Calculated properties

unpassivated, adsorbate-free Si(001) surface, 2×1, reaction Si2H6(g) → SiH3* + SiH3* (dissociative adsorption; the two halves go to the two atoms of one dimer) at whichever two nearby dimer atoms give the lowest path (bare Si and bare Si), 2.36 nm² cell | HSE06-D3(BJ)//r2SCAN+rVV10 (remark: r2SCAN+rVV10 missed its lab check on barriers; a lower path may exist) | activation barrier (from the adsorbed state) 0.75 eV | transition-state energy (relative to the separated reactants) -0.08 eV | reverse barrier 2.64 eV | overall barrier (largest rise from any state to a later one) 0.75 eV
amorphous SiO2 with 4.1 OH per nm², reaction C2H2N3* + H2 → triazole + H* at a full inhibitor layer of 1,2,4-triazole (bound by triazole + OH* → C2H2N3* + H2O; 3.4 per nm²), 1.45 nm² cell | HSE06-D3(BJ)//r2SCAN+rVV10 (remark: r2SCAN+rVV10 missed its lab check on layers' densities and losses; one patch of a glass that a learned potential made; the slab has a lower form) | activation barrier (from the adsorbed state) 1.36 eV | transition-state energy (relative to the separated reactants) 1.23 eV | reaction energy (from the separated reactants to the adsorbed products) -0.12 eV | reaction energy (from the separated reactants to the separated products) 0.60 eV | desorption energy of the gaseous product 0.73 eV